Calculated properties

Ca$_{2}$ZnO$_{3}$ (space group Cmc2$_{1}$), iron replacing zinc (FeZn) / r2SCAN with HSE06 band edges (remark: further charges may be stable) / PL band width W(300 K) for hole capture by the 0 state: 0.66 eV
stannite Cu2ZnSiTe4 (space group I-42m), Si on Zn's site / r2SCAN+rVV10 with HSE06 band edges / trap level E$_{t}$ − E$_{v}$ (2+/1+): 0.23 eV / trap depth E$_{c}$ − E$_{t}$ (2+/1+): 0.80 eV / trap level E$_{t}$ − E$_{v}$ (1+/0): 0.40 eV / trap depth E$_{c}$ − E$_{t}$ (1+/0): 0.63 eV
zinc-blende GaP (space group F-43m), Cd on Ga's site next to Te on P's site / DFT-HSE06 (remark: shallow levels aren't counted) / only stable charge state: 0 e
Mg$_{2}$(BO$_{3}$)F (space group Pnma), native fluorine interstitial ($\mathrm{F_{i}}$), defect formation energy minimized over growth conditions / r2SCAN with HSE06 band edges (remark: further charges may be stable) / formation energy at the VBM for charge state +1: 3.15 eV / formation energy at the VBM for charge state 0: 2.80 eV / formation energy at the VBM for charge state -1: 5.33 eV
Rb2LiVCl6 (space group C2/m), (31-1) surface, ending in 2 Cl over Rb2LiVCl2, from the bulk band edges / r2SCAN+U / E$_{vac}$ − E$_{VBM}$: 6.68 eV
tetragonal STO (space group I4/mcm), titanium vacancy (VTi) / DFT-HSE06 (remark: further charges may be stable; By its imaginary polar vibration the perfect crystal would distort at 0 K, and these numbers are for the undistorted form) / trap level E$_{t}$ − E$_{v}$ (2+/0): 1.14 eV / trap depth E$_{c}$ − E$_{t}$ (2+/0): 2.24 eV / trap level E$_{t}$ − E$_{v}$ (0/4-): 1.16 eV / trap depth E$_{c}$ − E$_{t}$ (0/4-): 2.23 eV
Sr$_{2}$GaSiP (space group P2$_{1}$/m), gallium vacancy (VGa) / DFT-HSE06 / trap level E$_{t}$ − E$_{v}$ (1+/0): 0.43 eV / trap depth E$_{c}$ − E$_{t}$ (1+/0): 0.01 eV
α-sodium ferrite (10-11) (space group R-3m), terminated by a half layer of Na, with O beneath / r2SCAN+U / surface formation energy: 1.12 J/m²